a single Rh adatom on one layer of pseudomorphic Rh on Ru(0001) | r²SCAN+rVV10 (remark: this method missed its lab check on metal adatoms; the added element's arrangement is assumed) | E_ad, free-atom reference (negative for exothermic adsorption): -4.153 eV
Br adsorbed on clean Cu(111), coverage 9.1 nm⁻², A = 0.66 nm² per surface cell | r²SCAN+rVV10 (remark: a rebuilt layer, which a real surface needn't reach; this method missed its lab check on level shifts) | electron work function: 6.52 eV | shift in work function (ΔΦ) caused by the surface modification: 1.57 eV
amorphous InGaZnO4, In atom (bonded to 6 O; to 5 O without the defect; 2.91 Å from the defect) at interstitial H (charge -1; as a hydroxyl; nearest metals Zn at 2.1 Å, Ga at 2.4 Å, In at 2.5 Å, Zn at 2.6 Å and Zn at 2.7 Å) | LAK on r²SCAN geometries (remark: such values missed their lab check, which had only other elements; a learned potential made the glass; metals trap two of the electrons, and in HSE06 such forms are almost never as stable as charge +1; includes a lasting rearrangement of the glass) | ¹¹⁵In NQCC (C_Q): 192 MHz
baddeleyite-type HfO2, molybdenum in an interstitial position, spin magnetic moments of 1 and 0 μB in charge states -1 and -2, respectively | DD-r²SCAN + one-dimensional multiphonon theory with HSE06 coupling (remark: the carrier changes its orbital on the way; such values missed their lab check badly, and real capture can be far faster) | direct MPE electron capture cross section at 300 K (initial charge -1): 2.4e-16 cm²
c-In2O3, defect pair of hydrogen in an interstitial position and interstitial oxygen, lowest-energy structure taken separately for each charge | DD-r²SCAN (remark: not checked against measurements) | charge-state transition level (+1/-1) referenced to the VBM: 2.30 eV | shift per unit pressure of the (+1/-1) defect level measured from the valence band edge, E_T − E_V: 1 meV/GPa | shift per unit pressure of the (+1/-1) trap depth measured from the conduction band edge, E_C − E_T: 34 meV/GPa
aqueous-phase redox equilibrium [Co(OH)2(H2O)4]⁺ + e⁻ ⇌ [Co(OH)2(H2O)4]⁰ | r²SCAN-D4/SMD//B3LYP-D4 with 12 explicit outer waters (remark: the method's mean absolute error on like measurements is 0.30 V) | standard potential E° vs. SHE: 0.55 V
HI adsorbed on I-precovered Mo(110) with 6.2 I atoms per nm², lateral cell area: 1.12 nm² | r²SCAN+rVV10//rev-vdW-DF2 (remark: the same calculation in rev-vdW-DF2 missed its lab check on clean surfaces; an adsorbed state may be short-lived) | adsorption energy difference from the bare surface (positive if weaker): 0.68 eV
gas-phase reaction Al(C2H5)2(EtCp) → AlH(C2H5)(EtCp) + C2H4 | optB88-vdW//PBE0-D3(BJ) (remark: the same calculation in ωB97M-V missed its lab check on main-group barriers) | activation enthalpy at 298 K (one step): 132.6 kJ mol⁻¹
8-formula-unit CaTiO3 perovskite supercell with 1 Hf substituted for Ti, stress-free, space group P1, pseudocubic axes a ≤ b ≤ c | DFT-LDA (remark: the same calculation in r2SCAN+rVV10 missed its lab check; functionals disagree on how polar it is; the cell is polar, so this may be a frozen ferroelectric's response) | frequency of the soft mode polarized along a: 66 1/cm | frequency of the b-polarised soft phonon: 62 1/cm | soft-mode frequency along the c axis: 83 1/cm | fractional soft-mode contribution to ε_ion along a: 0.15 | soft-mode share of the b-axis lattice permittivity: 0.55 | Δε_soft/ε_ion along c: 0.24
gaseous Ni(CO)3(PMe3), name: tricarbonyl(trimethylphosphine)nickel | ωB97M-V//ωB97X-D3(BJ) | Ni(3d) character of the hole left by vertical ionisation: 58 % | C(2p) character of the hole left by vertical ionisation: 14 % | P(3p) character of the hole left by vertical ionisation: 10 % | O(2p) character of the hole left by vertical ionisation: 8 % | √⟨r²⟩ of the orbital emptied upon vertical ionization: 1.6 Å
interstitial N at the Σ3 (112)[1-10] symmetric tilt grain boundary in L12 Al3Sc, number of solute atoms per unit GB area = 0.61 nm⁻² | r²SCAN + Landauer transport (remark: this method missed its lab check on pure metals' clean boundaries; may not be converged) | RA_doped − RA_clean: 0.12 fΩ m² | specific resistance: 1.90 fΩ m² | R̄: 51.7 % | G/A (Landauer): 0.2719 ×10¹⁵ S/m²
hydroxylated α-Al2O3 (0001) facet with bridge-bonded OH at a surface concentration of 15.3/nm², surface Al atom (bonded to 5 O; 1.4 Å below the adsorbate-free surface's top heavy atom) beside the adsorbed product of the step O-MoCl4* + H2O → O-MoCl3(OH)* + HCl (earlier: MoCl5 binds at O-H and loses Cl as HCl), 0.73 nm⁻² coverage | PBEsol ΔSCF on r²SCAN+rVV10 geometries (remark: its lab check passed, but had no case like this; its calibration, in a metal, may not carry over; the product may have lower forms) | Al 2p3/2 XPS binding energy referred to the vacuum level of the surface before adsorption and calibrated to a single measured peak: 77.66 eV
diffusion of the Sc self-interstitial along the coincidence interface of Al3Sc(111) with N-terminated WC-type TaN(0001), matched at 1:4 surface cells, rotated by 0°, TaN strained by -1.6% and -1.6% | DFT (PBEsol) (remark: the same calculation in r2SCAN missed its lab check; an idealized interface; the defect's lowest form includes an antisite, and might come apart; the defect probably lies lower away from the interface) | segregation energy referenced to the identical defect in bulk Al3Sc (negative values favor segregation): -1.94 eV
a-SiO2 (4.1 OH/nm²), reaction O-H* + MoOF4 → O-MoF4(OH)*, A = 1.45 nm², P = 10 Pa | transition-state theory on optB88-vdW//r²SCAN+rVV10 (remark: r2SCAN+rVV10 missed its lab check on sticking probabilities; one patch of a glass that a learned potential made; the product can fall back, so it assumes a further step that takes 1 s; the slab has a lower form; with estimated vibrations) | log10(net TOF / s⁻¹) at 150 °C, without competing reactions: -9.0 | log10(net TOF / s⁻¹) at 250 °C, without competing reactions: -9.9 | log10(net TOF / s⁻¹) at 350 °C, without competing reactions: -10.6 | log10(net TOF / s⁻¹) at 450 °C, without competing reactions: -11.1
β-Ga2O3 (#12), substitutional technetium impurity at the gallium site, gallium site having 6 oxygen neighbours, mean distance 2.00 Å, excess of spin-up over spin-down worth 2 μB at charge +2 and 3 μB at charge +1 | HSE06 hybrid DFT (remark: such values missed their lab check) | reorganization energy in charge state +2, from the optimized geometry of charge state +1: 0.90 eV | mean number of phonons emitted (Huang–Rhys factor) on relaxing in charge state +2 from the charge +1 geometry: 18 | effective harmonic phonon energy of the q = +2 potential energy curve in the +2/+1 configuration coordinate diagram: 42 meV | reorganization energy in charge state +1, from the optimized geometry of charge state +2: 1.00 eV | mean number of phonons emitted (Huang–Rhys factor) on relaxing in charge state +1 from the charge +2 geometry: 20 | effective harmonic phonon energy of the q = +1 potential energy curve in the +2/+1 configuration coordinate diagram: 43 meV
gas-phase reaction Ti(tBu)(OMe)3 → TiH(OMe)3 + Me2C=CH2 | transition-state theory on ωB97M-V//PBE0-D3(BJ) (remark: not checked against measurements) | log10 of the first-order rate coefficient at the high-pressure limit, in s⁻¹, at 200 °C: -4.4 | log10 of the first-order rate coefficient at the high-pressure limit, in s⁻¹, at 300 °C: -1.3 | log10 of the first-order rate coefficient at the high-pressure limit, in s⁻¹, at 400 °C: 0.9
tungstenite (WS2) (#194), substitutional iron impurity at the tungsten site | DD-RSH-CAM | nearest-neighbour distance d_NN of Fe (neighbour: S), charge -4: 2.40 Å | Fe displacement from the ideal lattice site, charge state -4: 0.03 Å
hydroxylated monoclinic ZrO2 (-111) surface with a bridging OH density of 4.5 nm⁻², tricarbonyl(trimethylenemethane)ruthenium adsorbed on a full inhibitor layer of butanethiol (bound by BuSH + OH* → C4H9S* + H2O; 3.0 per nm²), less one molecule per cell,, slab cell with a surface area of 1.33 nm² | rev-vdW-DF2//r²SCAN+rVV10 (remark: not checked against measurements) | adsorption energy for molecular (undissociated) adsorption, negative if favourable: -0.82 eV
TaC (Fm-3m), Si migration by the vacancy mechanism, on Ta's site, paired with a vacancy of Ta | PBEsol on r²SCAN geometries (remark: not checked against measurements; a saddle isn't fully relaxed; activation energies built on it missed their lab check) | 3D migration barrier: 4.72 eV | peak energy of the highest impurity–vacancy exchange step, measured from the most strongly bound impurity–vacancy pair: 1.61 eV
β-Si3N4(0001) with 4.0 HF/nm² adsorbed on a surface initially bearing 6.0 F/nm² and 6.0 NH/nm², A = 1.50 nm² per surface cell | r²SCAN+rVV10 (remark: a rebuilt layer, which a real surface needn't reach; from a provisional projection) | average ICOHP of uncleaved silicon–nitrogen back bonds before the surface is modified (raised surface Si with 1 added F attached): -8.49 eV | mean ICOHP after surface treatment for the intact silicon–nitrogen back bonds of a lifted surface Si attached to 1 added F: -8.74 eV
HBr adsorbed on a free monolayer of WSe2, coverage 0.66 per nm², intact | r²SCAN+rVV10 (remark: not checked against measurements) | E_ads (negative for stable adsorption): -0.18 eV
displacement of one H2O from [Sr(H2O)9]²⁺(aq) by NO3⁻(aq) to form [Sr(NO3)(H2O)8]⁺(aq), ligand, in any protonation state: nitrate | LC-ωPBE-D3(BJ)/SMD//B3LYP-D4 with no outer waters (remark: the same calculation in ωB97M-V/SMD missed its lab check; the method's mean absolute error on like measurements is 8.8 log units) | log10 K_assoc at T = 25 °C: -0.7
scandium-doped zinc blende GaN, 16.7 at.% on the cation sublattice, σ = 0, single SQS configuration, Ga40Sc8N48 | HSE06 on r²SCAN+rVV10 geometries (remark: not checked against measurements) | VBO vs. wurtzite phase, anion-site alignment: -0.04 eV | conduction band minimum relative to that of the wurtzite phase, anion-aligned: -0.08 eV
I-terminated Si(100)-(2×1) (one I per dimer atom), etch step (*Si)2(*SiI)SiI + HI(g) → (*Si)(*SiI)SiI2 + *SiH (HI breaking the Si-Si back bond), 1.18 nm² slab model | HSE06-D3(BJ)//r²SCAN+rVV10 (remark: not checked against measurements; includes the strain of a crowded layer) | ΔE_ads prior to reaction (< 0 when bound): -0.30 eV | energy of reaction (infinitely separated reactants to product): 1.08 eV
ZrO2:Ba (Pca2₁, 3.12% cation-site substitution, 1.56% of O sites vacant for charge balance), (001) epitaxial film, biaxial strain of +2%, alloy modelled by one Zr31BaO63 SQS, spatially uniform switching by oxygen transit through the metal planes, via Pbcm | r2SCAN meta-GGA (remark: not checked against measurements) | ferroelectric switching energy barrier: 152.8 meV per formula unit | ΔE between final and initial polarization states, E_final − E_initial, with dopants kept on their original sites: 0.0 meV per formula unit | spontaneous polarisation along c, taken as half the switched charge: 69.9 μC/cm²
gas-phase AsOCl3 fragmenting into AsOCl2 and atomic chlorine | B2GP-PLYP-D3(BJ)//ωB97X-D3(BJ) (remark: not checked against measurements) | energy required to break the bond at T = 0 K: 2.95 eV
bilayer model 2 of a-HfO2 on top of a-SiO2, Hf atom (bonded to 7 O at 1.99 to 2.45 Å; 0.6 Å into the amorphous HfO2 from the interface) in a stack | PBEsol ΔSCF on HSE06 geometries (remark: atoms' shifts narrowly missed their lab check; one small model of the interface; the frozen core made Hf's shifts 21% too large in test molecules) | Hf 4f core-electron binding energy shift (ΔCEBE), with the a-HfO2 interior average set to zero: 0.42 eV | initial-state Hf 4f core-level shift with respect to the average line position inside the a-HfO2: 0.27 eV | total minus initial-state Hf 4f core-level shift (both relative to the mean line inside the amorphous HfO2): 0.15 eV
GaI⁻ formation by gas-phase elimination of atomic H from GaHI⁻ | ωB97M-V//ωB97X-D3(BJ) (remark: not checked against measurements) | dissociation energy (T = 0 K): 2.76 eV
gas-phase reaction Ti(NMe2)3(NEt2) → Ti(NMe2)2(NEt2) + NMe2 | ωB97M(2)//PBE0-D3(BJ) (remark: not checked against measurements) | enthalpy of bond dissociation at 298 K: 342.8 kJ mol⁻¹
V (Im-3m), slip by [001] on (100) | r2SCAN meta-GGA (remark: not checked against measurements) | unstable stacking fault energy γ_usf with relaxation only normal to the slip plane: 2177 mJ/m² | normalised shear displacement at the peak of the γ-line, out-of-plane relaxation only: 0.5 | ideal shear strength (atoms relaxed only normal to the slip plane): 24.79 GPa
TaN (P-6m2), free-standing 1.17 nm thick (11-20) film, 8 atomic layers, 300 K, current along [1-100] | RPBE on rescaled r²SCAN geometries (remark: not checked against measurements; functionals differ widely on its moments) | ballistic conductance per unit width: 2.37 G₀/nm | specific ballistic conductance G_b/A: 0.155 ×10¹⁵ S/m² | ballistic conductance per unit area relative to bulk: 3.75 | ratio of electrical conductivity to that of the bulk for a common constant relaxation time: 1.79 | G↑/(G↑ + G↓) in the ballistic limit (↑ = majority spin): 57 %
dissociative electron attachment to gas-phase IrCl(CO)3 yielding Ir(CO)3⁻ + Cl | ωB97M-V//ωB97X-D3(BJ) (remark: not checked against measurements) | 0 K thermochemical limit for the reaction: 1.61 eV